Computed values

Compound & Case & Theory & Remark & Result \\
\hline
(101)-oriented α-cristobalite SiO2 with 4.9 single surface silanol groups per square nanometer & etch step (*O)2HfF2 + HF(g) + H2O(g) → (*O)HfF3 + *OH + H2O(g) (HF breaking the Hf-O back bond, with H2O as the proton's relay; once the site has reacted with 1 HF; Hf in place of the reacting Si atom; the site also has a dative bond to *OH), simulation cell of 1.63 nm² & RPBE//r2SCAN+rVV10 & r2SCAN+rVV10 missed its lab check on barriers; a lower path may exist; the saddle may be that of another motion & activation barrier (from an intermediate) 0.50 eV; relative TS energy (separated reactants = 0) -0.34 eV; reverse activation energy from an intermediate 0.32 eV; overall E_a (max. rise from any state to a later one, incl. desorption) 0.70 eV \\
Cl-passivated Si(111) & reaction H(g) + Cl* → HCl(g) (abstraction by a radical) at a surface Si atom, A = 1.15 nm² per surface cell & HSE06-D3(BJ)//r2SCAN+rVV10 with a CCSD(T) cluster correction & r2SCAN+rVV10 missed its lab check on barriers & E_a (relative to the adsorbed state) 0.51 eV; saddle-point energy relative to the separated reactants 0.49 eV; ΔE‡_rev (adsorbed products) 1.14 eV; effective energy barrier including the desorption step (largest climb from any state to any later state) 0.51 eV \\